Computed values

C<sub>7</sub>H<sub>11</sub>NO<sub>4</sub> (P2<sub>1</sub>), 2 GPa by HSE06+D3(BJ) -> calculated VBM–CBM gap 6.3 eV